Calculated properties

[RPBE] B impurity at the Σ5 (310)[001] symmetric tilt grain boundary in face-centered cubic Cu, one solute atom per 0.81 nm² (remark: the same calculation in r2SCAN missed its lab check): impurity segregation energy at the preferred site with respect to an interstitial position in bulk Cu (negative = exothermic) = -1.30 eV